{"compound": "hexagonal pentatitanium trisilicide", "space_group": "P63/mcm", "system": "vacancy-mediated migration of Fe, on Ti's site, paired with a vacancy of Ti", "method": "PBEsol on r²SCAN geometries", "magnetic moment of Fe in the lowest-energy state [Bohr magnetons]": 0.73}
{"compound": "bcc Mo Σ19 (116)[1-10] symmetric tilt grain boundary containing Mg", "system": "one solute atom per 0.61 nm²", "method": "DFT (r2SCAN)", "remark": "only its sign was checked against measurements", "Rice-Wang strengthening energy per solute atom (positive = strengthening, negative = embrittling), solute in its most stable site on either fracture surface [eV]": -1.30, "solute-induced change in work of separation, with the solute at its most stable site on either fracture surface [J m-2]": -0.34}
{"compound": "corundum (aluminum(III) oxide)", "system": "substitutional As impurity at the Al site (As_{Al}), net spin 0 μB at charge 0 and 1 μB at charge -1", "method": "hybrid DFT (HSE06)", "mass-weighted structural difference ΔQ = (Σ m_i ΔR_i²)^½ between charge states 0 and -1 [amu^½ Å]": 4.90, "max. atomic displacement, 0/-1 [angstrom]": 0.53}
{"compound": "F-43m ZnSe containing 6.9×10²⁰ cm⁻³ of As_Se defects (3.12% of Se sites)", "system": "periodic array of neutral dopants, at the undoped r2SCAN lattice, no spin-orbit coupling", "method": "DFT (r2SCAN)", "remark": "not checked against measurements", "Fermi level position below the valence band maximum of the undoped host at the same hole concentration with a jellium background [eV]": 0.143}
{"compound": "hydrogenated amorphous silicon carbide (SiC:H) with 42% H (modelled as Si40C44H60)", "system": "reaction Si-CH3 + CH3OH → Si-OCH3 + CH4 of one molecule with one Si-CH3 bond, at one 1.85 Å bond picked for a low transition state, with the attacked Si bonded to 4 C, and the leaving C to 3 H and 1 Si at angles of 105°, 111° and 116° to the bond", "method": "r²SCAN+rVV10", "remark": "this method missed its lab check on reaction energies; the glass is a bond-switching model", "Δ_rG at 25 °C and gas partial pressures of 1 bar each, with the by-product released as a gas [eV]": -1.17, "Δ_rG at 400 °C and gas partial pressures of 1 bar each, with the by-product released as a gas [eV]": -1.01, "Δ_rG at 900 °C and gas partial pressures of 1 bar each, with the by-product released as a gas [eV]": -0.80}
{"compound": "the reaction Ni(tmeda)Cl2* → Ni(tmeda)Cl* + Cl* on Ni/Si-terminated NiSi(010) (axes b < a < c)", "system": "tmeda: tetramethylethylenediamine", "method": "harmonic transition-state theory on RPBE//rev-vdW-DF2", "remark": "may be bound too weakly, as this method favours another spin; the barrier may be too low, as DFT didn't follow the whole path; it probably has a faster way to split; may include a sideways shift of the top layer, which this method favours", "log₁₀ of the forward rate constant k_f (s⁻¹) at 200 °C": 9.7, "log₁₀ of the forward rate constant k_f (s⁻¹) at 300 °C": 10.3, "log₁₀ of the forward rate constant k_f (s⁻¹) at 400 °C": 10.6, "log10 of the reverse rate constant in s⁻¹ at 300 °C, per site at unit coverages": 3.9, "log10 of the reaction probability per gas-surface collision at 300 °C": 0.0}
{"compound": "reaction Ru(acac)3* → Ru(CH3C(O)CHC(CH2)O)(acac)2* + H* on Ru(10-15) precovered with 5.9 Si per nm²", "system": "1.69 nm² cell, acac: acetylacetonate", "method": "rev-vdW-DF2", "remark": "this method missed its lab check on clean surfaces' barriers; it binds differently on the clean surface", "E_TS(covered) − E_TS(clean), both relative to the gas phase [eV]": 3.62}
{"compound": "gaseous Hf(SH)", "system": "name: (sulfanyl)hafnium", "method": "binary-encounter-Bethe (BEB) theory on G0W0 levels//ωB97X-D3(BJ)", "remark": "not checked against measurements", "Maxwell-averaged electron ionisation rate coefficient ⟨σv⟩ at T_e = 2 eV [m³/s]": 2.1e-15, "Maxwell-averaged electron ionisation rate coefficient ⟨σv⟩ at T_e = 3 eV [m³/s]": 9.7e-15, "Maxwell-averaged electron ionisation rate coefficient ⟨σv⟩ at T_e = 5 eV [m³/s]": 3.8e-14, "Maxwell-averaged electron ionisation rate coefficient ⟨σv⟩ at T_e = 10 eV [m³/s]": 1.3e-13}
{"compound": "V_O + Cl near the interface of o-HfO2(100) on amorphous SiO2", "system": "0.7 Å into the orthorhombic HfO2 from interface 1", "method": "HISS", "remark": "one site in one model; not checked against measurements", "chlorine binding energy (positive when bound, relative to the free atom) for a charge-conserving reaction at q = +1 [eV]": 3.32, "chlorine binding energy (positive when bound, relative to the free atom) for a charge-conserving reaction at q = 0 [eV]": 2.55, "binding energy (positive if bound) relative to a free Cl atom (Fermi level at the CBM of orthorhombic HfO2) [eV]": 3.26}
{"compound": "alpha-gallium mononitride", "system": "substitutional Be impurity at the Ga site paired with a substitutional Zn impurity at the Ga site (Be_{Ga}–Zn_{Ga}), net spin 1 μB at charge +1 and 0 μB at charge 0", "method": "hybrid DFT (HSE06)", "remark": "one charge is never the lowest (negative U)", "(0/+1) thermodynamic transition level above the valence band edge [eV]": 0.61, "(0/+1) thermodynamic transition level below the conduction band edge [eV]": 2.60}
{"compound": "(Na, Ta) co-substituted perovskite SrTiO3 (2 Na on Sr sites and 2 Ta on Ti sites per 8 formula units)", "system": "one quasi-random cell, stress-free, space group Cm, pseudocubic axes a ≤ b ≤ c", "method": "PBEsol on r²SCAN+rVV10 geometries", "remark": "not checked against measurements", "average Born effective charge of Na along the a axis [e]": 1.13, "bb component of the Born effective charge tensor averaged over Na sites [e]": 1.16, "mean Born effective charge Z*_cc of Na [e]": 1.16, "average Born effective charge of Sr along the a axis [e]": 2.53, "bb component of the Born effective charge tensor averaged over Sr sites [e]": 2.52, "mean Born effective charge Z*_cc of Sr [e]": 2.52}
{"compound": "gaseous SnCl3(OPh)", "system": "name: trichloro(phenoxo)tin", "method": "binary-encounter-Bethe (BEB) theory on G0W0 levels//ωB97X-D3(BJ)", "remark": "not checked against measurements", "Maxwell-averaged electron ionisation rate coefficient ⟨σv⟩ at T_e = 2 eV [m³/s]": 6.7e-16, "Maxwell-averaged electron ionisation rate coefficient ⟨σv⟩ at T_e = 3 eV [m³/s]": 5.5e-15, "Maxwell-averaged electron ionisation rate coefficient ⟨σv⟩ at T_e = 5 eV [m³/s]": 3.7e-14, "Maxwell-averaged electron ionisation rate coefficient ⟨σv⟩ at T_e = 10 eV [m³/s]": 2e-13}
{"compound": "3C-carborundum", "space_group": "F-43m", "system": "substitutional Ag impurity at the Si site (Ag_{Si}), 3C polytype, charge -1, spin 1, about C3v symmetry, nucleus: Si with 4 C at 1.84 to 1.90 Å, 1.84 Å from the atom with the most spin, mean of 6 alike", "method": "r²SCAN on HSE06 geometries", "remark": "the isotropic part lacks core polarization", "isotropic hyperfine interaction with the ²⁹Si nucleus [MHz]": 7.61, "axial spin-dipolar term b of the ²⁹Si A-tensor (A∥ = a_iso + 2b) [MHz]": -0.27}
{"compound": "(111)-oriented SrF2 surface", "system": "reaction Sr(C2H5)* + F* + C2H6(g) → Sr(C2H5)2* + HF(g) at a top Sr atom (originally bonded to 7 F), 1.29 nm² cell", "method": "r²SCAN+rVV10", "remark": "not checked against measurements", "reaction energy of the ligand uptake step [eV]": 3.31}
{"compound": "vitreous Y2Si2O7", "system": "one Kr atom", "method": "r²SCAN+rVV10", "remark": "not checked against measurements; a learned potential made the glass", "insertion energy at the most favorable site (from the gas phase, negative when bound, median across 5 cells) [eV]": 0.83, "median of the minimum-energy-site solution energies of 5 cells (ZPVE included, free gas as reference, negative means bound) [eV]": 0.86}
{"compound": "amorphous mixed oxide of indium, gallium and zinc in the atomic proportions 1:3:6", "system": "O atom (bonded to 2 Ga and 2 Zn at 1.85 to 2.25 Å), defect-free, quenched sample 8", "method": "r²SCAN with semicore states", "remark": "such values missed their lab check; a learned potential made the glass", "¹⁷O quadrupolar coupling constant C_Q [MHz]": -2.42}